Simulation summary

With r2SCAN+rVV10 with PBEsol's Born charges and ε∞, we obtain for a perovskite SrTiO₃ supercell of 8 formula units with 1 Ti replaced by Ca and 1 O removed (0 K clamped monodomain response, lowest-energy atomic arrangement found, zero-stress geometry in P1, axes apc ≤ bpc ≤ cpc) (remark: this method missed its lab check; a very soft mode makes the permittivity uncertain along one axis; the cell is polar, so this may be a frozen ferroelectric's response; omits the quantum motion that keeps real SrTiO3 non-polar) a lowest principal static permittivity of 60.8, a middle principal static permittivity of 79.3 and a highest principal static permittivity of 140.
Calculations on a Ga atom (bonded to 4 O; 2.64 Å from the defect) at interstitial H (charge -1; as H on metal; nearest metals Ga at 1.6 Å, Ga at 2.6 Å, In at 2.7 Å, Zn at 2.9 Å and Ga at 3.0 Å) in amorphous-phase InGaZnO₄ with HSE06 on r2SCAN geometries (remark: such values missed their lab check; a learned potential made the glass; usually not the lowest form at this charge; the sign means little, as η is near 1) yield a quadrupole coupling C_Q of ⁷¹Ga of -19.6 MHz.
With binary-encounter-Bethe (BEB) theory on Hartree-Fock orbitals with an ωB97M-V threshold, we obtain for gaseous HfCl2(NEt2) (name: dichloro(diethylamido)hafnium) (remark: not checked against measurements; Hartree-Fock's electronic state may differ from DFT's) an electron-impact ionization rate coefficient (Maxwellian electrons, kT = 2 eV) of 8.5e-16 m³/s, an electron-impact ionization rate coefficient (Maxwellian electrons, kT = 3 eV) of 5.3e-15 m³/s, an electron-impact ionization rate coefficient (Maxwellian electrons, kT = 5 eV) of 3.1e-14 m³/s and an electron-impact ionization rate coefficient (Maxwellian electrons, kT = 10 eV) of 1.6e-13 m³/s.
With B3LYP-D4/C-PCM, we obtain for the aqueous cleavage of the Si-O bond of Si(OSiH3)2(CH3)-OSiH3 (a cluster model of a low-k organosilicate) by HF with acetic acid (3 additional explicit water molecules, 1 M preassociated etchant, associative pathway) (remark: this method missed its lab check) a Gibbs energy rise at 25 °C (between the two points that set ωB97M-V's barrier) of 74.4 kJ/mol.
Calculations on vanadium (V, which isn't a vacancy) on Be's site in wurtzite BeO (P63mc) with r2SCAN with HSE06 band edges (remark: this method missed its lab check on levels) yield a zero phonon line (hole capture at charge 0) of 5.40 eV, a relaxation energy (hole capture at charge 0) of 1.20 eV, a mean phonon energy (hole capture at charge 0) of 102 meV, a lower bound on the Huang Rhys factor (hole capture at charge 0) of 11.7, a classical barrier to nonradiative capture (hole capture at charge 0) of 3.71 eV and an emission width at 300 K (hole capture at charge 0) of 0.84 eV.
With r2SCAN+rVV10, we obtain for a C atom (in a molecule with no bond to the surface; bonded to 3 H and C) of intact adsorbed Si(nPr)Cl3 on OH-terminated amorphous SiO₂ (4.1 OH nm⁻²) (0.69 nm⁻² coverage) (remark: one small patch, and a learned potential made the glass; the surface is metastable, as it has a lower form) a bond length C-H of 1.09 Å, a bond length C-C of 1.52 Å and a height above the adsorbate-free surface's top heavy atom of -1.8 Å.
With r²SCAN, we obtain for oxygen vacancy in 3:1:1 amorphous In-Ga-Zn oxide (In:Ga:Zn cation ratio) (168-atom supercell, sample 4) (remark: a learned potential made the glass; not checked against measurements; the highest saddle's energy is only estimated) a long-range migration barrier from the deepest site (charge +2) of 1.33 eV.
With transition-state theory on optB88-vdW//r2SCAN+rVV10, we obtain for the reaction [C2H5S2]* + MoO2Cl2 → Cl* + [C2H5S2]MoO2Cl at a full inhibitor layer of 1,2-ethanedithiol (bound by ethanedithiol + OH* → C2H5S2* + H2O; 2.7 per nm²), less one molecule per cell, on amorphous Al₂O₃ surface with an OH density of 7.2 nm⁻² (cell footprint 1.11 nm², gas pressure set to 10 Pa) (remark: not checked against measurements; one patch of a glass that a learned potential made; the slab has a lower form; with estimated vibrations) a log10 of the net rate per site in s⁻¹, ignoring competing reactions (250 °C) of 4.1, a log10 of the net rate per site in s⁻¹, ignoring competing reactions (400 °C) of 3.5 and a log10 of the net rate per site in s⁻¹, ignoring competing reactions (550 °C) of 2.7.
With r2SCAN on r2SCAN+rVV10 geometries, we obtain for a C atom (bonded to 3 F and C; one of 2 alike) of intact adsorbed hexafluoroacetylacetone (enol) on bare Si(100) in the p(2×2) buckled-dimer reconstruction (0.85 nm⁻² coverage) a Bader charge of C (ground state) of 1.86 e and a range of the initial-state C 1s shifts over the like atoms (highest less lowest) of 0.06 eV.
Calculations on a Ga atom (bonded to 4 O; 3.58 Å from the defect) at interstitial H (charge -1; as H on metal; nearest metals Zn at 1.7 Å, Zn at 1.7 Å, Zn at 2.9 Å, Ga at 3.0 Å and Zn at 3.3 Å) in In-Ga-Zn oxide (amorphous, 1:3:6 metal atomic ratio) with HSE06 on r2SCAN geometries (remark: such values missed their lab check; a learned potential made the glass; usually not the lowest form at this charge; includes a lasting rearrangement of the glass) yield a quadrupole coupling C_Q of ⁷¹Ga of 22.7 MHz.
Calculations on the reaction [C4H11O3Si]* + Ru(tmm)(CO)3 → [C4H11O3Si]Ru(tmm)(CO)2* + CO (Ru(tmm)(CO)3 = tricarbonyl(trimethylenemethane)ruthenium) at a full inhibitor layer of butyltrihydroxysilane (bound by Si(nBu)(OH)3 → SiC4H11O3* + ½ H2; 5.6 per nm²), less one molecule per cell, on bare TiN(100) (1.78 nm² cell, gas at 10 Pa) with transition-state theory on optB88-vdW//r2SCAN+rVV10 (remark: not checked against measurements; from a constrained structure, not a true saddle; with estimated vibrations) yield a Arrhenius activation energy of the reaction from the adsorbed state (250 °C) of 4.17 eV, a log10 of the rate constant of the reaction from the adsorbed state in s⁻¹ (250 °C) of -28.9 and a log10 of the reaction probability per collision (250 °C) of -39.3.
Calculations on the gas-phase reaction CdMe2 + NH3 → CdMe(NH2) + CH4 with transition-state theory on r2SCAN-D4//PBE0-D3(BJ) (remark: not checked against measurements; a structure keeps a stray imaginary mode; the barrier from the reactants' complex may be much higher) yield a log10 of the rate per molecule in s⁻¹ under 100 Pa of the co-reactant (200 °C) of -8.0, a log10 of the rate per molecule in s⁻¹ under 100 Pa of the co-reactant (300 °C) of -5.9 and a log10 of the rate per molecule in s⁻¹ under 100 Pa of the co-reactant (400 °C) of -4.4.